compound & space group & system & method & remark & conduction band minimum below the vacuum level [eV] \\
\hline
Cu2CdSiSSe3 & Cm, No. 8 & (010) slab, 4.0 Å thick film & N12-SX & - & 3.34 \\
ordered CdS0.6Se0.4 & Immm, No. 71 & (100) slab, 3.9 Å thick film & HSE06 & doubtful: this k-mesh is coarse for a metal & 3.66 \\
AgNiO2 & C2/m, No. 12 & (100) slab, 10.4 Å thick film & r2SCAN & - & 5.19 \\
ordered K0.5Na0.5C & Pnma, No. 62 & (010) slab, 13.6 Å thick film & LDA & - & 1.31 \\
AgInSe2 & Pna21, No. 33 & (100) slab, 11.0 Å thick film & optB88-vdW & - & 4.90 \\
BiInO3 & R3c, No. 161 & (11-20) slab, 11.7 Å thick film & vdW-DF3-opt1 & - & 3.90 \\
AlB3N4 & R3m, No. 160 & (11-20) slab, 4.0 Å thick film & WC & - & 4.66 \\
chalcopyrite Ga0.5Al0.5As & - & (110) slab, 10.0 Å thick film & WC & - & 4.39 \\